[rev-vdW-DF2] bare molybdenum (110) substrate, band of the symmetric C-H stretch of CH3 bonded to Si (one mode per cell) at the reacting site after the step SiHMe3 → SiMe3* + H*, in-plane cell area of 1.1 nm² (remark: the product may have lower forms): mean bond length ⟨r⟩ of the stretching bonds = 1.104 angstrom
[r2SCAN] ZrN (zirconium nitride) [Fm-3m, No. 225], S interstitial migration, stable configuration: substitutional S plus the N it ejects, evaluated at the highest-energy saddle for three-dimensional diffusion, 4 N and 4 Zr around S, host N shifted out of lattice positions (remark: rough, from a coarse k-mesh): relaxation volume = 27.7 Å^3
[r2SCAN ΔSCF] zinc-blende GaAs [F-43m], Be on Ga's site next to Ga on As's site, charge +1, atom: Be with 3 As at 2.21 to 2.22 Å and 1 Ga at 2.79 Å, part of the defect (remark: such values missed their lab check, which had only other elements; the ground state's spin is unsure; one k-point can split like atoms by about 0.3 eV; functionals differ on Be's initial-state shifts): initial-state contribution to the Be 1s core-level shift relative to substitutional Be on the Ga site in charge state -1 = 0.68 eV, final-state contribution to the Be 1s core-level shift relative to Be on the Ga site in charge state -1 = -0.03 eV
[RPBE//r2SCAN+rVV10] amorphous HfO2 with 6.7 F per nm², ligand transfer F* + BBr3 → Br* + BFBr2, which hands Br to a top Hf atom (originally bonded to 5 F and 1 O), 1.19 nm² cell (remark: not checked against measurements; one patch of a glass that a learned potential made; the surface is metastable, as it has a lower form): E_ads before reaction (negative = bound) = 0.34 eV, ΔE_r from isolated reactants to desorbed products = -0.29 eV, energy change from the separated reactants to the products as adsorbed, desorption not included = 0.25 eV, ΔE_des of the gaseous product = -0.54 eV
[r2SCAN+rVV10] perovskite-type BaTiO3/BaSnO3 superlattice with (110) interfaces, 3 and 1 cation planes in turn, stress-free, space group Pmm2 (remark: not checked against measurements): VBM O fraction = 0.99, Ti weight at the conduction band minimum (CBM) = 0.93, O weight at the conduction band minimum (CBM) = 0.05
[transition-state theory on PBEsol with r2SCAN+rVV10's prefactor] lone Mn atom adsorbed on Ta(110) with both in-plane lattice constants expanded by 3% (remark: not checked against measurements): adatom hop rate per path along the easy diffusion direction at 25 °C = 61000 s⁻¹, adatom hop rate per path along the easy diffusion direction at 100 °C = 2.1e+06 s⁻¹, adatom hop rate per path along the easy diffusion direction at 250 °C = 1.2e+08 s⁻¹, adatom hop rate per path along the easy diffusion direction at 400 °C = 1.1e+09 s⁻¹
[LAK on r2SCAN geometries] amorphous oxide of In and Ga in the atomic ratio 1:1, O atom (bonded to 2 In and 1 Ga; 3.10 Å from the defect) at an O vacancy (charge +2; the missing O was bonded to 3 Ga; nearest metals Ga at 2.0 Å, Ga at 2.2 Å, Ga at 2.3 Å, Ga at 3.2 Å and In at 3.5 Å) (remark: such values missed their lab check; a learned potential made the glass): electric quadrupole coupling constant C_Q of the O-17 nucleus = 6.04 MHz
[r2SCAN] NbSi2 (niobium disilicide) [P6_222, No. 180], Li on the Si site (LiSi), Δμ_i ≤ 0 and vacancy E_f ≥ 0 as the only bounds on the rich limits, no limits from other compounds (remark: not checked against measurements): Li impurity formation energy in the Nb-rich limit, referenced to bulk Li = 0.36 eV, Li impurity formation energy in the Si-rich limit, referenced to bulk Li = 1.17 eV
[rev-vdW-DF2] IrCl(CO)3 adsorbed on Si-terminated IrSi(011) (axes b < a < c) precovered with 7.6 Si per nm², 1.57 nm² cell (remark: an adsorbed state may be short-lived; it may split as it lands): net charge of the adsorbed species by Bader analysis = -2.57 e, adsorbate-induced work function change = 0.14 eV, top harmonic vibrational frequency of the adsorbed species = 2049 cm⁻¹
[LAK ΔSCF on r2SCAN geometries] amorphous mixed oxide of indium, gallium and zinc in the atomic proportions 1:3:2, O atom (neighbours Zn at 1.89 Å (which has 3 O), Zn at 1.96 Å (4 O), Zn at 2.00 Å (4 O), Zn at 2.10 Å (4 O); 2.46 Å from the defect) at an O vacancy (charge +2; the missing O was bonded to 1 In, 1 Ga and 2 Zn; nearest metals Ga at 1.9 Å, Zn at 2.3 Å, Zn at 2.3 Å, In at 2.8 Å and Zn at 3.4 Å) (remark: not checked against measurements; a learned potential made the glass; without the cell's charged background, about 0.2 eV higher per unit of positive charge): O 1s binding energy relative to the average for oxygen in the defect-free film = -0.03 eV
[HSE06-D3(BJ)//r2SCAN+rVV10] hydroxylated α-Al2O3(0001) surface bearing 15.3 bridging OH per nm², reaction O-H* + (O)2WF4* → (O)3WF3* + HF (later ligand exchange; following O-H* + WF6 → O-WF5* + HF and then O-H* + O-WF5* → (O)2WF4* + HF; the grafted W is bonded to two O and one OH of the surface), in-plane supercell area of 1.37 nm²: calculated thin-slab E_g including surface states prior to reaction = 4.32 eV, energy of the slab's highest occupied state with respect to vacuum prior to reaction = -7.56 eV, vacuum-referenced LUMO level of the slab prior to the reaction = -3.24 eV, calculated thin-slab E_g including surface states after reaction and desorption of any gaseous byproduct = 4.55 eV, energy of the slab's highest occupied state with respect to vacuum after reaction and desorption of any gaseous byproduct = -7.61 eV, position of the reacted slab's lowest empty electronic state relative to E_vac after release of any product gas = -3.06 eV
[transition-state theory on r2SCAN+rVV10] uncovered MgO (100) crystal face, etch step CCl4(g) → CCl3 (on 2 Mg) + Cl (on 2 Mg), where the CCl3 is held only through its Cl, with no bond from its C to the surface (CCl4 breaking its C-Cl bond), simulation cell of 1.41 nm² (remark: not checked against measurements; the saddle may be that of another motion): decadic logarithm of the barrier-crossing frequency per vacant site in s⁻¹ from the gas at 1 Torr and 25 °C = -11.8, decadic logarithm of the barrier-crossing frequency per vacant site in s⁻¹ from the gas at 1 Torr and 250 °C = -5.0, decadic logarithm of the barrier-crossing frequency per vacant site in s⁻¹ from the gas at 1 Torr and 600 °C = -1.2, decadic logarithm of the barrier-crossing rate constant in s⁻¹ from the adsorbed state at 25 °C = -9.0, decadic logarithm of the barrier-crossing rate constant in s⁻¹ from the adsorbed state at 250 °C = 1.2, decadic logarithm of the barrier-crossing rate constant in s⁻¹ from the adsorbed state at 600 °C = 6.7